First-principles data

r²SCAN+rVV10 with HSE06 band edges run on fcc Al(100)/cubic KNiF₃(100) Schottky contact (remark: this method failed a lab check: a barrier's change between two metals on one substrate) finished: Ec − EF at the interface = 2.26 eV, EF − Ev at the interface = 3.98 eV
r²SCAN+rVV10 run on film of fcc Ag(100) on monoclinic CaTiSiO₅(100) finished: shortest interatomic distance across the interface = 2.32 angstrom, interface dipole (ID) = 0.392 eV
r²SCAN+rVV10 with HSE06 band edges run on cubic Fe₄N(100)/orthorhombic antiperovskite Ba₃GeO(010) Schottky contact (remark: this method failed a lab check: a barrier's change between two metals on one substrate) finished: Ec − EF at the interface = 0.918 eV, EF − Ev at the interface = -0.338 eV
r2SCAN meta-GGA run on LaPt on amorphous HfSiO4 (remark: a learned potential made the glass; this method failed a lab check: effective work function on HfO₂) finished: effective gate work function φm,eff = 3.87 eV
r²SCAN+rVV10 run on film of orthorhombic NiGe(101) on proustite Ag₃AsS₃(112̄0) finished: shortest interatomic distance across the interface = 2.21 angstrom, interface dipole (ID) = -0.227 eV
r2SCAN meta-GGA run on TiMo7 [P4/mmm], (312) surface finished: surface energy σ = 3.11 J m-2
HSE06 + spin-orbit coupling run on ZnTe/Zn₀.₁₂₅Mg₀.₈₇₅S₀.₃₇₅Te₀.₆₂₅ interface on a (001) GaSb substrate finished: conduction band lineup (Zn₀.₁₂₅Mg₀.₈₇₅S₀.₃₇₅Te₀.₆₂₅ measured from ZnTe) = -0.180 eV, valence band lineup (ZnTe measured from Zn₀.₁₂₅Mg₀.₈₇₅S₀.₃₇₅Te₀.₆₂₅) = 0.825 eV, calculated band gap Eg of ZnTe = 1.96 eV, calculated band gap Eg of Zn₀.₁₂₅Mg₀.₈₇₅S₀.₃₇₅Te₀.₆₂₅ = 2.60 eV
r²SCAN+rVV10 run on P4/nmm HfSiS(001) on Fd-3m Ge(100) (remark: this method failed a lab check: work of separation) finished: W_sep = 0.714 J m-2
r²SCAN+rVV10 run on P-6m2 TaN(11-20) on R-3c Fe2O3(0001) finished: shortest interatomic distance across the interface = 1.90 angstrom, interface dipole (ID) = 1.19 eV
r2SCAN meta-GGA run on CaPtGa [Pnma, orthorhombic] finished: heat of formation = -0.99 eV atom⁻¹
r²SCAN+rVV10 with HSE06 band edges run on hexagonal Re(101̄1)/trigonal Mg₄Ta₂O₉(0001) Schottky contact (remark: this method failed a lab check: a barrier's change between two metals on one substrate) finished: Ec − EF at the interface = 1.91 eV, EF − Ev at the interface = 3.98 eV
r²SCAN+rVV10 with HSE06 band edges run on cubic Tl₂PtCl₆(111)/hexagonal InGaO₃(0001) heterostructure finished: valence band lineup (Tl₂PtCl₆ measured from InGaO₃) = 0.684 eV, conduction band lineup (Tl₂PtCl₆ measured from InGaO₃) = -0.0522 eV